First-principles data

When YLuTi2O7 in #5 is calculated with HSE06+BSE (remark: doubtful), the ground-state direct-exciton binding energy is 1.173 eV, the energy of the first bright exciton is 4.468 eV and the BSE refractive index at 589 nm is 2.075.